Simulation summary

B3LYP-D4/C-PCM with no outer waters gives [Ti(C₂H₅NO₂)(OH)(H₂O)₄]²⁺ in aqueous solution (octahedral, doublet, ligand bound by 1 carboxyl O, protonated at amine N; ligand, in any protonation state: glycinate) a Ti–O(carboxyl) bond length of 2.068 Å, a Ti–O(hydroxo) bond length of 1.827 Å, a shortest Ti–O(aqua) bond length of 2.103 Å and a greatest titanium–oxygen bond length to an aqua ligand of 2.210 Å.